{"formula": "VTi2C2N", "sg": "#12", "xc": "PET-OMAD-S (machine-learned potential)", "remark": "doubtful: the cell and its end members may not have kept one structure", "energy of mixing ΔE_mix (reference states: Ti3C2N and V3C2N, both in space group Immm) [meV atom⁻¹]": 5.120}